crystal & functional & M-CO stretch of atop CO [cm⁻¹] \\
\hline
strained Pt/Ir(111) (+2%) at T = 110 °C & RPBE harmonic vibrations & 469 \\